Simulation summary

r2SCAN+U+rVV10 run on monoclinic KNdPdO3 in C2/m, No. 12 finished: density = 6.10 g/cm³
diffusion Monte Carlo on cohesion (with LDA's fixed nodes, against r2SCAN) run on CaAl2O4-II finished: correction by diffusion Monte Carlo to the cohesive energy = -0.01 eV per atom
r2SCAN+rVV10 run on tetragonal CuMg2InS4 in I-42m, No. 121 finished: formation energy = -1.12 eV/atom
r2SCAN run on Mn5Ga in Cmmm finished: volume = 14.6 Å³/atom
the RPA on the bulk modulus (on r2SCAN's orbitals) run on AlGeO3 in P-31m finished: bulk modulus by the RPA = 153 GPa
r2SCAN+rVV10 run on tetragonal ordered Mg0.5Hg0.5Se in I-42d, No. 122 finished: volume = 27.4 Å³/atom
r2SCAN run on monoclinic Li4B2O5 in C2/c, No. 15 finished: bulk modulus = 74 GPa
diffusion Monte Carlo on cohesion (with LDA's fixed nodes, against r2SCAN) run on cubic BeTe in F-43m, No. 216 finished: correction by diffusion Monte Carlo to the cohesive energy = -0.10 eV per atom
r2SCAN run on monoclinic Ca2Ir2Si in C2/c, No. 15 finished: shear modulus = 44 GPa, Young's modulus = 115 GPa
r2SCAN+rVV10 run on tetragonal Hf3GeO8(112) slab in I-42m, No. 121 finished: surface energy = 1.79 J/m2
DD-r2SCANH with spin-orbit coupling run on orthorhombic Ca5Ga6O14 in Cmc21, No. 36 finished: calculated band gap = 6.51 eV
PBEsol run on hexagonal Gd2Fe2I in P63/mmc, No. 194 finished: calculated band gap = 0.00 eV
r2SCAN run on FeB-type MnB in Pnma finished: magnetic moment = 1.04 μB/atom [observed: saturation moment per atom = 0.96 μB]
r2SCAN run on L10 MnAl(110) slab finished: surface energy = 1.79 J/m2
r2SCAN run on LuAlO3 in Pnma, (100) surface finished: surface energy = 1.75 J/m2
r2SCAN run on tetragonal LiBaN(102) slab in P42/mmc, No. 131 (remark: perhaps lowered by a distortion) finished: surface energy = 0.55 J/m2
r2SCAN run on trigonal ZrCu2P2 in P-3m1, No. 164 finished: calculated band gap = 0.00 eV
PBEsol run on monoclinic TiV5(111) slab in C2/m, No. 12 finished: work function = 4.21 eV
r2SCAN run on cubic W3Co3N in Fd-3m, No. 227 finished: magnetic moment = 0.77 μB/atom
HSE06 run on defect chalcopyrite CdGa2S4 in I-4, No. 82 finished: calculated least direct gap = 3.37 eV [observed: smallest direct gap = 3.25 eV (thiogallate, 300 K, forbidden transition, optical)]
r2SCANh run on Ti2VO4 in C2/m finished: formation energy = -3.00 eV/atom
constrained RPA (on r2SCAN's bands without spin) run on monoclinic Ca3RuO6 in P21/c, No. 14 finished: Hund's coupling J in the frontier d bands by constrained RPA = 0.21 eV, ratio of the cost of moving an electron between two ions to its orbitals' spread by hopping = 2.53, ratio U/W of the frontier d bands by constrained RPA = 2.69, repulsion U in the frontier d bands by constrained RPA = 2.5 eV
r2SCAN run on orthorhombic Ca2LaO2(AsO4) in Cmc21, No. 36, NM calculation finished: bulk modulus = 85 GPa
r2SCAN run on monoclinic MgTeO4 in P2/c, No. 13 finished: density = 5.43 g/cm³, energy above competing phases = -54 meV/atom, cohesive energy = 4.33 eV/atom
r2SCAN+rVV10 run on trigonal CaMg2P2 in P-3m1, No. 164 finished: volume = 21.4 Å³/atom
HSE06 run on CuCd2GaSe4 in I-42m finished: calculated least direct gap = 1.32 eV, calculated band gap with spin-orbit coupling = 1.23 eV
r2SCAN run on orthorhombic GdCoAl4(112) slab in Cmcm, No. 63 finished: work function = 4.14 eV
r2SCAN+DMFT at 600 K run on rhombohedral Ba6Ni5O15 in R32, No. 155 finished: share of one kind of magnetic ion in the states at the poorer edge of the gap by DMFT = 0.00 %
spin-polarised G0W0@r2SCAN (with r2SCAN+U's spin-orbit coupling added) run on monoclinic CuAs2O6 in C2/m, No. 12 finished: splitting of the conduction edge between the spins by G0W0 from r2SCAN with spin-orbit coupling = 0.00 eV, band gap by G0W0 from r2SCAN with spin-orbit coupling = 2.53 eV, margin from the conduction edge up to the lowest empty d level by G0W0 from r2SCAN with spin-orbit coupling = 0.00 eV
r2SCAN+U run on monoclinic LiNi3O4 in C2/m, No. 12 finished: formation energy = -1.37 eV/atom
r2SCAN run on tetragonal CoPb2 in I4/mcm, No. 140 finished: density = 11.76 g/cm³, energy above competing phases = 318 meV/atom, cohesive energy = 3.14 eV/atom, states at Fermi level = 0.54 per eV per atom
HSE06 run on rhombohedral MgB9N in R-3m, No. 166 finished: calculated least direct gap = 2.43 eV